First-principles data

When HfCl4 adsorbed on F-terminated amorphous HfO2 (6.7 F nm⁻²) (1.19 nm² surface unit cell) is calculated with transition-state theory on rev-vdW-DF2//r²SCAN+rVV10 (remark: not checked against measurements; includes a rearrangement of the surface; one patch of a glass that a learned potential made; the slab has a lower form), the Arrhenius parameter Ea of molecular desorption at 250 °C is 1.30 eV, the log10 of the molecular desorption rate constant in s⁻¹ at 150 °C is 2.1, the log10 of the molecular desorption rate constant in s⁻¹ at 250 °C is 5.1, the log10 of the molecular desorption rate constant in s⁻¹ at 350 °C is 7.1 and the log10 of the molecular desorption rate constant in s⁻¹ at 450 °C is 8.5.

When the reaction [C8H17O3P]H* + HfCp(NMe2)3 → [C8H17O3P]Hf(C5H5)(NMe2)2* + HNMe2 (HfCp(NMe2)3 = (cyclopentadienyl)tris(dimethylamido)hafnium) at a full inhibitor layer of octylphosphonic acid (bound by OctPO3H2 → PC8H18O3* + ½ H2; 5.4 per nm²), less one molecule per cell, on pristine Cu(111) (in-plane cell area 1.48 nm², pressure of the gas 10 Pa) is calculated with transition-state theory on rev-vdW-DF2//r²SCAN+rVV10 (remark: not checked against measurements; a structure isn't fully relaxed; from a constrained structure, not a true saddle; the reference layer relaxed to a lower form; the top may be a constrained point on the way into the layer; with estimated vibrations), the activation energy of the reaction from the adsorbed state, from the local Arrhenius slope at 250 °C is 4.26 eV, the log10[k(250 °C)/s⁻¹] for the adsorbed precursor state reacting is -28.3 and the log10 of the probability of reaction per gas-surface collision at 250 °C is -43.3.